r²SCAN predicts that an O atom (bonded to 1 In, 1 Ga and 1 Zn; 2.75 Å from the defect) at an O vacancy holding two H (charge 0; as two H on metals; the missing O was bonded to 2 In, 1 Ga and 1 Zn; nearest metals Ga at 1.7 Å, Zn at 2.0 Å, In at 2.2 Å, In at 2.6 Å and Zn at 3.3 Å) in amorphous InGaZnO4 (cooled at 3 K/ps) (remark: such values missed their lab check; a learned potential made the glass) has a ¹⁷O NMR quadrupolar coupling parameter C_Q of 5.60 MHz and an asymmetry parameter η of the electric field gradient tensor of 0.81.